Simulation summary

r2SCAN gives Al₂ZnCu₅ (P4/mmm) an average Bader volume per Cu atom of 14.3 Å³, an average Bader volume per Zn atom of 12.3 Å³ and an average Bader volume per Al atom of 7.6 Å³.
r2SCAN predicts that SnNi₄La₂Sb₃ (P4̄m2) has a computed VBM–CBM gap of 0.00 eV.
HSE06 gives GaPdNiF₆ (C2/c) a computed Eg (direct) of 2.97 eV.
r2SCAN predicts that AgSr (Cmcm) has an unscreened intraband plasma energy of 4.45 eV, an unscreened plasma energy (minimum over polarisation directions) of 3.75 eV, a lowest plasmon energy of 4.29 eV, an energy width of the transparent range above the plasmon of 0.00 eV, a plasmonic quality factor −ε1/ε2 at 633 nm of 0.85 and a solar absorptance of an opaque sample of 34 %.
r2SCAN predicts that GaCa₃P₃ (Pnma) has a VB1–VB2 splitting of 0.02 eV.
r2SCAN gives CdPt₅Ge (P4/mmm) an unscreened intraband plasma energy of 5.50 eV, an unscreened plasma energy (minimum over polarisation directions) of 5.36 eV, a lowest plasmon energy of 20.71 eV, a plasmonic quality factor −ε1/ε2 at 633 nm of 0.17, a solar absorptance of an opaque sample of 34 % and a daylight transmittance of a 10 nm film of 17 %.
r²SCAN+rVV10 predicts that VRb₃S₃ (P2₁/c) has an enthalpy of formation of -1.36 eV atom⁻¹.
HSE06 gives SnPtCoO₆ (P4₂nm) a computed VBM–CBM gap of 0.78 eV.
r²SCAN+rVV10 predicts that Ga₂ScTlBr₆ (R3) has a distance between the nearest scandium and bromine atoms of 2.63 Å, a distance between the nearest gallium and bromine atoms of 3.00 Å and a distance between the nearest thallium and bromine atoms of 3.21 Å.
r2SCAN predicts that C-type promethia has an average Bader volume per Pm atom of 17.0 Å³ and an average Bader volume per O atom of 16.6 Å³.
r²SCAN+rVV10 predicts that Np₂NaCsCl₈ (C2/m) has a distance between the nearest neptunium and chlorine atoms of 2.70 Å, a distance between the nearest sodium and chlorine atoms of 2.73 Å and a distance between the nearest cesium and chlorine atoms of 3.45 Å.
r2SCAN gives PtCo₂Hf₅ (I4/mcm) a small-sphere absorption in water over the 400–700 nm range of 14 μm²/μm³ and a small-sphere absorption in water over the 700–1350 nm range of 4.4 μm²/μm³.